the reaction Ru(tmm)(CO)3* → Ru(CH2C(CH)CH2)(CO)3* + H* on Ru(0001) precovered with 3.8 NH per nm², 1.59 nm² cell, tmm: trimethylenemethane by r2SCAN+rVV10//rev-vdW-DF2 (remark: the same calculation in rev-vdW-DF2 missed its lab check on clean surfaces' barriers; an adsorbed state may be short-lived) => barrier height from the adsorbed reactant to the transition state 0.39 eV